DFT results

InGaSe2 (Cm), sheet, 3 layers by r²SCAN+D3(BJ) (remark: doubtful) => VBM depth below vacuum 5.32 eV